{"compound": "amorphous InGaZnO_x (In/Ga/Zn molar ratio 3/1/1)", "system": "In atom (bonded to 6 O at 2.11 to 2.36 Å), quenched sample no. 5, free of defects", "method": "r2SCAN", "remark": "such values missed their lab check, which had only other elements; a learned potential made the glass; the sign means little, as η is near 1", "¹¹⁵In nuclear quadrupole coupling constant (C_Q) [MHz]": 157, "η (EFG)": 0.92}
{"compound": "α-quartz silicon dioxide", "system": "substitutional zirconium on the silicon site paired with substitutional zirconium on the silicon site, total magnetic moment 0 μB for q = 0 and 1 μB for q = -1, metastable configuration at q = -1", "method": "r2SCAN", "remark": "the same atoms are lower as another defect; the pair isn't bound at some charges; from an extrapolated curve; such values missed their lab check", "structural relaxation energy of the q = -1 state from the atomic positions of the q = 0 state [eV]": 0.98}
{"compound": "α-gallium(III) nitride", "system": "substitutional arsenic on the nitrogen site paired with interstitial nitrogen, total magnetic moment 0 μB for q = +1 and 1 μB for q = 0, metastable configuration at q = +1", "method": "HSE06", "remark": "the pair isn't bound at some charges; such barriers missed their lab check, and real ones can be far lower", "classical thermal barrier for electron capture from the 1D configuration-coordinate model, starting charge state +1 [eV]": 0.73, "Marcus barrier for electron capture in charge state +1 [eV]": 0.82, "classical activation energy for hole capture at charge 0, from the CC diagram [eV]": 0.68, "Marcus-theory energy barrier to hole capture, initial charge 0 [eV]": 0.55}
{"compound": "4H-SiC", "space_group": "P63mc", "system": "interstitial W, 4H polytype, charge +4, atom: Si with 3 C at 1.75 to 1.90 Å, 1 W at 2.26 Å and 1 Si at 2.63 Å, 2.3 Å from the defect", "method": "r2SCAN", "QTAIM atomic charge of Si in the ground state [e]": 2.52}
{"compound": "diamond-cubic germanium", "system": "substitutional arsenic paired with substitutional bismuth, total spin moment of 1 μB in the +1 charge state and 0 μB in the 0 charge state", "method": "DD-r2SCAN", "remark": "one charge is never the lowest (negative U); it has rearranged away from the named sites; one vibration describes it poorly; from an extrapolated curve; such values missed their lab check", "Huang-Rhys parameter for charge state +1, from the relaxed geometry of charge state 0": 58, "Huang-Rhys parameter for charge state 0, from the relaxed geometry of charge state +1": 45}
{"compound": "amorphous InGaZnO_x (In/Ga/Zn molar ratio 1/3/6)", "system": "Zn atom (bonded to 4 O; 2.71 Å from the defect) at an O vacancy (charge +2; the missing O was bonded to 1 Ga and 2 Zn; nearest metals Zn at 1.8 Å, Ga at 2.4 Å, Zn at 2.5 Å, Zn at 2.7 Å and Ga at 2.8 Å)", "method": "r2SCAN", "remark": "not checked against measurements; a learned potential made the glass; includes a lasting rearrangement of the glass; without the cell's charged background, about 0.2 eV higher per unit of positive charge; with the core hole its sign may differ", "Zn 1s binding energy shift without final-state effects, relative to the Zn average in the defect-free film [eV]": 0.88, "initial-state Zn 1s core-level binding energy shift relative to the same atom in the defect-free structure [eV]": 0.29}
{"compound": "rock-salt MgO with 2 Nb for Mg and 6 Li for Mg in 16 formula units", "system": "lowest arrangement found, stress-free, space group Fmmm, pseudocubic axes a ≤ b ≤ c, single domain at 0 K and fixed strain", "method": "LDA", "remark": "the same calculation in r2SCAN+rVV10 missed its lab check; r2SCAN+rVV10 misses the rise in permittivity seen in real (Be,Mg)O films", "mean static dielectric constant ε_0": 14.6, "static k-value in the a direction": 13.7, "ε_b(0)": 15.0, "static relative permittivity along the c axis": 15.0}
{"compound": "wurtzite AlN", "space_group": "P63mc", "system": "Pt on Al's site, charge +2, spin 1/2, about Cs symmetry, nucleus: Al with 4 N at 1.87 to 1.96 Å, 3.25 Å from the atom with the most spin, mean of 2 alike", "method": "r2SCAN on HSE06 geometries", "remark": "the isotropic part lacks core polarization", "²⁷Al isotropic hyperfine coupling constant [MHz]": 5.77, "²⁷Al dipolar hyperfine coupling b (A_∥ = a_iso + 2b) [MHz]": 0.81}
{"compound": "rutile germania", "space_group": "P42/mnm, #136", "system": "substitutional mercury on the germanium site, total spin moment of 1 μB in the -1 charge state and 0 μB in the -2 charge state", "method": "HISS", "remark": "such values missed their lab check", "vertical PL energy, conduction band electron captured by the defect at q = -1 [eV]": 1.03, "vertical photoionization energy for electron emission from charge state -2 [eV]": 3.16, "E_em^vert (h⁺ capture, initial q = -2) [eV]": 1.88, "vertical photoionisation energy for hole release from charge state -1 [eV]": 4.01}
{"compound": "InAlP2", "space_group": "P-4m2", "system": "Sc on Al's site", "method": "r2SCAN with HSE06 band edges", "sole stable charge state [e]": 0.00}
{"compound": "Si4O5N2 on Si(001)", "system": "Si dangling bond (backed by three Si, a centre of the Pb family) with added SH near the interface, distance from interface 1 into the Si: 0.9 Å", "method": "HSE06", "remark": "one site in one model; the passivant also bonds to other atoms; this method missed its lab check", "isotropic Si-29 hyperfine coupling constant of the atom with the largest spin density, charge state +1 [MHz]": -248.8}
{"compound": "β-Si3N4(0001) with 6.0 NH2 and 6.0 NH per nm²", "system": "reaction N-InMe2* + N2H4 → N-InMe(NHNH2)* + CH4 (co-reactant's ligand exchange; following N-H* + InMe3 → N-InMe2* + CH4; the grafted In is bonded to one N and two NH2 of the surface), 1.50 nm² cell", "method": "rev-vdW-DF2//r2SCAN+rVV10", "remark": "not checked against measurements; includes a rearrangement of the surface; other bonds change too", "E_ads before reaction (negative = bound) [eV]": -0.76}
{"compound": "MgO(100) (clean surface)", "system": "Ga atom (bonded to 3 C, and to O of the surface) of intact adsorbed GaEt3, areal coverage of 0.71 per square nanometer", "method": "HSE06 ΔSCF on r2SCAN+rVV10 geometries", "remark": "its lab check passed, but had no case like this; its calibration, in a metal, may not carry over", "Ga 2p3/2 core ionization energy (relative to the vacuum level of the surface with no adsorbate, calibrated using one experimental peak) [eV]": 1120.65}
{"compound": "cubic indium(III) phosphide", "space_group": "F-43m, #216", "system": "substitutional oxygen on the phosphorus site paired with phosphorus on the indium site, charge +3, C3v symmetry, local vibrational mode: the highest of 5 found about its light atoms, mainly a stretch of P-O", "method": "r2SCAN", "harmonic wavenumber ν̃ [1/cm]": 1079, "harmonic mode frequency ω (64-site supercell, Brillouin zone sampled at one point) [1/cm]": 1078, "harmonic LVM frequency with the defect's ¹⁶O replaced by ¹⁸O [1/cm]": 1040}
{"compound": "gas-phase silylation Cu(iPr-amd) + SiH2Cl2 → Cu(SiHCl2) + HiPr-amd", "system": "HiPr-amd: N,N'-diisopropylacetamidine, iPr-amd: N,N'-diisopropylacetamidinate", "method": "ωB97M-V//ωB97X-D3(BJ)", "remark": "not checked against measurements", "molar reaction enthalpy Δ_rH at T = 298 K [kJ mol⁻¹]": -11.3, "ΔG_r at 1 bar and 100 °C [kJ mol⁻¹]": -20.4, "ΔG_r at 1 bar and 200 °C [kJ mol⁻¹]": -23.0, "ΔG_r at 1 bar and 300 °C [kJ mol⁻¹]": -25.6, "ΔG_r at 1 bar and 400 °C [kJ mol⁻¹]": -28.2}
{"compound": "trigonal Pd2Al3", "space_group": "P-3m1, #164", "system": "freestanding NW (wire axis ∥ [10-10], D = 0.44 nm), longitudinal transport at 300 K, one 7-atom Al4Pd3 unit per period", "method": "r2SCAN", "remark": "not checked against measurements; partly reconstructed from the ideal cut; magnetic here, unlike the bulk, perhaps spuriously; another spin state competes", "conductance in the ballistic limit [G₀]": 1.49, "Sharvin conductance per unit area [×10¹⁵ S/m²]": 0.758, "ballistic G/A as a fraction of the bulk value": 1.38, "conductivity ratio σ/σ_bulk assuming equal, constant relaxation times": 1.36, "majority-spin ballistic conductance fraction G_maj/(G_maj + G_min) [%]": 66}
{"compound": "Ga-Zn-O in the amorphous phase (Ga:Zn at. ratio 1:5)", "system": "O atom (neighbours Ga at 1.84 Å (which has 4 O), Zn at 1.98 Å (4 O), Zn at 2.00 Å (4 O)), no defects, quench #7, broadening = 1 eV, energy calibrated to expt. ZnO peak", "method": "r2SCAN with a full core hole", "remark": "such values missed their lab check; a learned potential made the glass", "O K-edge XANES onset energy at σ = 0.25 Mb [eV]": 532.04, "center of gravity of the O K-edge absorption from 528 to 548 eV [eV]": 538.52, "photon energy of the 1st of 2 absorption maxima at the oxygen K edge [eV]": 536.5, "energy of the 2nd of 2 peaks in the O K-edge XANES [eV]": 547.2}
{"compound": "cubic Ga3AlP4", "space_group": "P-43m, #215", "system": "iron interstitial, alloy with ordered site occupancies", "method": "HSE06", "remark": "a lower state may be missing; this method missed its lab check", "highest stable charge state [e]": 2, "lower end of the stable charge-state range [e]": 0.00}
{"compound": "gaseous Zr(OMe)4(NCMe)⁺", "system": "doublet, cation of: (acetonitrile)tetramethoxozirconium", "method": "ωB97X-D3(BJ)", "max. Hirshfeld spin population of one OCH3 group": 0.95, "Hirshfeld spin population on the MeCN ligand": 0.00}
{"compound": "amorphous In-Ga-Zn oxide (In:Ga:Zn = 5:1:6)", "system": "Zn atom (bonded to 4 O; 2.73 Å from the defect) at interstitial H (charge +1; as a hydroxyl; nearest metals In at 2.6 Å, Zn at 2.7 Å, In at 2.8 Å, In at 2.8 Å and Ga at 2.9 Å)", "method": "r2SCAN", "remark": "not checked against measurements; a learned potential made the glass; without the cell's charged background, about 0.2 eV higher per unit of positive charge; with the core hole its sign may differ", "Zn 1s binding energy shift without final-state effects, relative to the Zn average in the defect-free film [eV]": -0.03, "initial-state Zn 1s core-level binding energy shift relative to the same atom in the defect-free structure [eV]": 0.11}
{"compound": "Ga-Zn-O in the amorphous phase (Ga:Zn at. ratio 1:1)", "system": "O atom (bonded to 2 Ga and 1 Zn; 3.60 Å from the defect) at an O vacancy with one H 3.9 Å away (charge -1; as H on metal; the missing O was bonded to 3 Ga; the metals nearest to the vacant site are Ga at 1.3 Å, Ga at 1.5 Å, Zn at 1.8 Å, Zn at 3.2 Å and Zn at 3.3 Å)", "method": "r2SCAN", "remark": "not checked against measurements; a learned potential made the glass; metals trap two of the electrons; without the cell's charged background, about 0.2 eV higher per unit of positive charge; with the core hole its sign may differ", "O 1s binding energy shift without final-state effects, relative to the O average in the defect-free film [eV]": -0.11, "initial-state O 1s core-level binding energy shift relative to the same atom in the defect-free structure [eV]": -0.08}
{"compound": "ferroelectric orthorhombic hafnia", "system": "substitutional silicon on the hafnium site paired with substitutional titanium on the hafnium site, charge -3, spin 3/2, about C1 symmetry, nucleus: Hf with 7 O at 2.09 to 2.19 Å, 3.91 Å from the atom with the most spin", "method": "PBEsol on HSE06 geometries", "remark": "a state with opposed spins is lower; the ground state is unsure; the electron may be partly the host's own", "Voronoi spin population of the atom [electrons]": 0.014}
{"compound": "perovskite (BaTiO3)_8 containing 4 substitutional Pb at Ba positions", "system": "single SQS cell, stress σ = 0, SG P42mc, pseudocubic setting with a ≤ b ≤ c", "method": "LDA", "remark": "not checked against measurements", "length of lattice vector a [Å]": 3.898, "b-axis length [Å]": 3.898, "c-axis lattice constant [Å]": 4.004, "volume per formula unit [Å³]": 60.83, "mean octahedron–anion–octahedron bond angle [deg]": 172.1}
{"compound": "gaseous NiH(iPr-amd)", "system": "name: (N,N'-diisopropylacetamidinato)hydridonickel", "method": "ωB97M-V//ωB97X-D3(BJ)", "remark": "not checked against measurements; a ground state's spin is unsure", "IE_ad [eV]": 7.24}